Within LC-ωPBE-D3(BJ)/SMD//B3LYP-D4, the aqueous cleavage of the Si-O bond of SiF3-OSi(OH)2F (a cluster model of SiO2) by acid hydrolysis with H3O⁺ (3 further explicit waters, etchant at 1 mol/L, an alternative to the lowest path found, associative path) (remark: this method missed its lab check; probably too high, as the hydronium must stay beside the bond) is found to have a Gibbs energy barrier at 25 °C (largest rise from the reactants or any minimum reached first) of 78.0 kJ/mol. Within LC-ωPBE-D3(BJ)/SMD//B3LYP-D4, silicon–carbon bond scission by the HF2⁻ ion in water for SiC or SiCO modeled as the cluster Si(OH)3-CH2SiH3 (3 further explicit waters, etchant at 1 mol/L, an alternative to the lowest path found, dissociative path) (remark: this method missed its lab check) is found to have a Gibbs energy barrier at 25 °C (largest rise from the reactants or any minimum reached first) of 175.1 kJ/mol. the aqueous cleavage of the Ti-N bond of Ti(NH2)3-NHTi(NH2)3 (a cluster model of a nitrogen-rich nitride of Ti) by water (3 further explicit waters, in pure water, hydrolysis) was studied in PBE0-D3(BJ)/SMD//B3LYP-D4 (remark: this method missed its lab check; the metal has fewer neighbors than in many solids, so may react far more easily than its film; the metal may hold too few waters; ωB97M-V's barriers on metals are below measured ones; forms with a further bridge, which can be much lower, were left out), where its Gibbs energy barrier at 25 °C (largest rise from the reactants or any minimum reached first) equals 28.6 kJ/mol and its log10 of the Eyring rate per bond in s⁻¹ (25 °C, in pure water) equals 7.8. Within LC-ωPBE-D3(BJ)/SMD//B3LYP-D4, the aqueous cleavage of the Si-O bond of Si(OH)3-OSi(OH)3 (a cluster model of SiO2) by HCl (3 further explicit waters, etchant at 1 mol/L, its parts already together, an alternative to the lowest path found, direct path with no adduct) (remark: this method missed its lab check) is found to have a Gibbs energy barrier at 25 °C (largest rise from the reactants or any minimum reached first) of 85.1 kJ/mol. the acidic hydrolysis of Si(OSiH3)2(NH2)-NHSiH3 (a SiON cluster model) at the Si-N bond by H3O⁺ in aqueous solution (3 extra explicit H2O, [etchant] = 1 M, associative pathway) was studied in r2SCAN-D4/SMD//B3LYP-D4 (remark: this method missed its lab check; ωB97M-V's Si-N barriers are far below those from measured etch rates), where its Gibbs energy barrier at 25 °C (largest rise from the reactants or any minimum reached first) equals 25.5 kJ/mol and its log10 of the Eyring rate per bond in s⁻¹ (25 °C, 1 mol/L of etchant) equals 8.3. Within LC-ωPBE-D3(BJ)/SMD//B3LYP-D4, the cleavage of the Si–N bond by aqueous HF2⁻ in the Si(NH2)3-NHBH2 cluster model of SiBN (3 extra explicit H2O, [etchant] = 1 M, associative pathway) (remark: this method missed its lab check; probably overstates the barrier, as another protonated group would leave first; a lower path may exist; ωB97M-V's Si-N barriers are far below those from measured etch rates) is found to have a Gibbs energy barrier at 25 °C (largest rise from the reactants or any minimum reached first) of 94.7 kJ/mol and a log10 of the Eyring rate per bond in s⁻¹ (25 °C, 1 mol/L of etchant) of -3.8. Within ωB97M-V/SMD//B3LYP-D4, the nucleophilic cleavage by F⁻ of the Si–N bond in the Si(NH2)2F-NHSiH3 cluster model of Si3N4 in aqueous media (6 extra explicit H2O, [etchant] = 1 M, associative pathway) (remark: this method missed its lab check; probably overstates the barrier, as another protonated group would leave first; ωB97M-V's Si-N barriers are far below those from measured etch rates) is found to have a Gibbs energy barrier at 25 °C (largest rise from the reactants or any minimum reached first) of 62.8 kJ/mol and a log10 of the Eyring rate per bond in s⁻¹ (25 °C, 1 mol/L of etchant) of 1.8. Within PBE0-D3(BJ)/SMD//B3LYP-D4, the aqueous etch step in which H2O, aided by ethylenediamine (en), breaks the Si-O bond of the SiO2 model cluster Si(OH)3-OSi(OH)3 (3 extra explicit H2O, [etchant] = 1 M, associative pathway) (remark: this method missed its lab check) is found to have a Gibbs energy barrier at 25 °C (largest rise from the reactants or any minimum reached first) of 52.9 kJ/mol and a log10 of the Eyring rate per bond in s⁻¹ (25 °C, 1 mol/L of etchant) of 3.5. the aqueous-phase scission of the Si-C linkage by F⁻ in the Si(OSiH3)2(OH)-CH3 cluster representing a low-κ organosilicate dielectric (3 extra explicit H2O, [etchant] = 1 M, associative pathway) was studied in r2SCAN-D4/SMD//B3LYP-D4 (remark: this method missed its lab check), where its Gibbs energy barrier at 25 °C (largest rise from the reactants or any minimum reached first) equals 158.7 kJ/mol and its log10 of the Eyring rate per bond in s⁻¹ (25 °C, 1 mol/L of etchant) equals -15.0. the nucleophilic cleavage by F⁻ of the Si–N bond in the Si(NH2)2(OH)-NHSiH3 cluster model of Si3N4 in aqueous media (3 added explicit waters, c(etchant) = 1 mol/L, associative path instead of the lowest path located) was studied in DLPNO-CCSD(T)/CBS//B3LYP-D4 plus ωB97M-V/SMD solvation (remark: this method missed its lab check; ωB97M-V's Si-N barriers are far below those from measured etch rates), where its Gibbs energy barrier at 25 °C (largest rise from the reactants or any minimum reached first) equals 79.5 kJ/mol. the aqueous-phase reaction of H2O with SiH2(OH)-SiH(SiH3)2 (Si cluster model) that breaks the Si-Si bond (extra explicit H2O: 3, medium: pure water, mechanism: direct with no adduct) was studied in ωB97M-V/C-PCM//B3LYP-D4 (remark: this method missed its lab check), where its Gibbs energy barrier at 25 °C (largest rise from the reactants or any minimum reached first) equals 91.3 kJ/mol and its log10 of the Eyring rate per bond in s⁻¹ (25 °C, in pure water) equals -3.2. acidic Ge–O hydrolysis (cluster: Ge(OH)3-OGeH3, model for: GeO2, etchant: aq. H3O⁺) (3 added explicit waters, c(etchant) = 1 mol/L, associative path instead of the lowest path located) was studied in ωB97M-V/SMD//B3LYP-D4 (remark: this method missed its lab check; probably too high, as the hydronium must stay beside the bond), where its Gibbs energy barrier at 25 °C (largest rise from the reactants or any minimum reached first) equals 54.2 kJ/mol. the cleavage of the Ga–As bond by aqueous HF2⁻ in the Ga(OH)2(H2O)-AsH2 cluster model of GaAs (plus 3 explicit H2O, etchant conc. 1 M, route beginning with attachment of the incoming group to the metal) was studied in r2SCAN-D4/SMD//B3LYP-D4 (remark: this method missed its lab check; the metal has fewer neighbors than in many solids, so may react far more easily than its film; the metal may hold too few waters; ωB97M-V's barriers on metals are below measured ones), where its Gibbs energy barrier at 25 °C (largest rise from the reactants or any minimum reached first, even off the path) equals 80.0 kJ/mol and its log10 of the Eyring rate per bond in s⁻¹ (25 °C, 1 mol/L of etchant) equals -1.2. Within DLPNO-CCSD(T)/CBS//B3LYP-D4 plus ωB97M-V/SMD solvation, water attack on Si(OH)F2-OH with Si–O bond rupture under aqueous conditions (extra explicit H2O: 3, medium: pure water, mechanism: associative) (remark: this method missed its lab check; a lower path may exist) is found to have a Gibbs energy barrier at 25 °C (largest rise from the reactants or any minimum reached first) of 77.6 kJ/mol and a log10 of the Eyring rate per bond in s⁻¹ (25 °C, in pure water) of -0.8. Within r2SCAN-D4/SMD//B3LYP-D4, the wet-etch reaction in which aqueous F⁻ breaks the Si-H bond of a Si(GeH3)2(OH)-H cluster modeling SiGe (3 extra explicit H2O, [etchant] = 1 M, associative pathway) (remark: this method missed its lab check; rough, as its top isn't a saddle) is found to have a Gibbs energy barrier at 25 °C (largest rise from the reactants or any minimum reached first) of 78.5 kJ/mol and a log10 of the Eyring rate per bond in s⁻¹ (25 °C, 1 mol/L of etchant) of -1.0. Within LC-ωPBE-D3(BJ)/SMD//B3LYP-D4, the aqueous cleavage of the Zr-O bond of Zr(OH)3-OZr(OH)3 (a cluster model of ZrO2) by H2SO4 (3 further explicit waters, etchant at 1 mol/L, its parts already together, an alternative to the lowest path found, a path on which the metal first binds the new group) (remark: this method missed its lab check; the metal has fewer neighbors than in many solids, so may react far more easily than its film; the metal may hold too few waters; ωB97M-V's barriers on metals are below measured ones; forms with a further bridge, which can be much lower, were left out) is found to have a Gibbs energy barrier at 25 °C (largest rise from the reactants or any minimum reached first) of 55.1 kJ/mol. Within PBE0-D3(BJ)/SMD//B3LYP-D4, the aqueous cleavage of the Y-O bond of Y(OH)2(H2O)-OY(OH)2(H2O) (a cluster model of Y2O3) by HF (3 further explicit waters, etchant at 1 mol/L, a path on which the metal first binds the new group) (remark: this method missed its lab check; the metal has fewer neighbors than in many solids, so may react far more easily than its film; the metal may hold too few waters; ωB97M-V's barriers on metals are below measured ones; forms with a further bridge, which can be much lower, were left out) is found to have a Gibbs energy barrier at 25 °C (largest rise from the reactants or any minimum reached first) of 27.8 kJ/mol and a log10 of the Eyring rate per bond in s⁻¹ (25 °C, 1 mol/L of etchant) of 7.9. the aqueous cleavage of the Sn-O bond of Sn(CH3)(OH)2-OSn(OH)2CH3 (a cluster model of a tin-oxo resist) by F⁻ (plus 3 explicit H2O, etchant conc. 1 M, route beginning with attachment of the incoming group to the metal) was studied in LC-ωPBE-D3(BJ)/SMD//B3LYP-D4 (remark: this method missed its lab check; the metal has fewer neighbors than in many solids, so may react far more easily than its film; the metal may hold too few waters; ωB97M-V's barriers on metals are below measured ones; forms with a further bridge, which can be much lower, were left out), where its Gibbs energy barrier at 25 °C (largest rise from the reactants or any minimum reached first) equals 36.3 kJ/mol and its log10 of the Eyring rate per bond in s⁻¹ (25 °C, 1 mol/L of etchant) equals 6.4. the aqueous etch step in which H2O, aided by ethylenediamine (en), breaks the Si-O bond of the SiO2 model cluster Si(OSiH3)2(OH)-OSiH3 (3 extra explicit H2O, [etchant] = 1 M, associative pathway) was studied in PBE0-D3(BJ)/SMD//B3LYP-D4 (remark: this method missed its lab check), where its Gibbs energy barrier at 25 °C (largest rise from the reactants or any minimum reached first) equals 52.4 kJ/mol and its log10 of the Eyring rate per bond in s⁻¹ (25 °C, 1 mol/L of etchant) equals 3.6. Si(OSiH3)2(OH)-OSiH3 + NH4⁺/F⁻ (aqueous Si–O cleavage, SiO2 cluster model) (microsolvated by 3 additional H2O, c(preassociated etchant) = 1 mol/L, associative path) was studied in PBE0-D3(BJ)/SMD//B3LYP-D4 (remark: this method missed its lab check), where its Gibbs energy barrier at 25 °C (largest rise from the reactants or any minimum reached first) equals 70.8 kJ/mol and its log10 of the Eyring rate per bond in s⁻¹ (25 °C, 1 mol/L of preassociated etchant) equals 0.4. Within r2SCAN-D4/SMD//B3LYP-D4, the wet-etch step in which F⁻(aq) cleaves the Si-Si bond of SiH(GeH3)(SiH3)-SiH3 (cluster model of SiGe) (3 extra explicit H2O, [etchant] = 1 M, associative pathway) (remark: this method missed its lab check) is found to have a Gibbs energy barrier at 25 °C (largest rise from the reactants or any minimum reached first) of 112.2 kJ/mol and a log10 of the Eyring rate per bond in s⁻¹ (25 °C, 1 mol/L of etchant) of -6.9. Within LC-ωPBE-D3(BJ)/SMD//B3LYP-D4, silicon–hydrogen bond scission in SiH3-H on reaction with OH⁻ under aqueous conditions (3 added explicit waters, c(etchant) = 1 mol/L, associative path instead of the lowest path located) (remark: this method missed its lab check) is found to have a Gibbs energy barrier at 25 °C (largest rise from the reactants or any minimum reached first) of 82.5 kJ/mol. Within ωB97M-V/C-PCM//B3LYP-D4, the aqueous cleavage of the Zn-O bond of Zn(OH)(H2O)2-OZn(OH)(H2O)2 (a cluster model of an oxide of In, Ga, Zn or Sn, such as IGZO or ITO) by H2O2 (keeping its O-O bond) (plus 3 explicit H2O, etchant conc. 1 M, route beginning with attachment of the incoming group to the metal) (remark: this method missed its lab check; the metal has fewer neighbors than in many solids, so may react far more easily than its film; the metal may hold too few waters; ωB97M-V's barriers on metals are below measured ones; forms with a further bridge, which can be much lower, were left out) is found to have a Gibbs energy barrier at 25 °C (largest rise from the reactants or any minimum reached first) of 27.9 kJ/mol and a log10 of the Eyring rate per bond in s⁻¹ (25 °C, 1 mol/L of etchant) of 7.9. the aqueous oxidation of the Si-H bond of Si(OSiH3)2(SiH3)-H (a cluster model of silicon's native oxide) by HO2⁻ (3 additional explicit water molecules, 1 M etchant, stepwise oxidation) was studied in ωB97M-V/C-PCM//B3LYP-D4 (remark: this method missed its lab check), where its Gibbs energy barrier at 25 °C (largest rise from the reactants or any minimum reached first) equals 61.0 kJ/mol and its log10 of the Eyring rate per bond in s⁻¹ (25 °C, 1 mol/L of etchant) equals 2.1.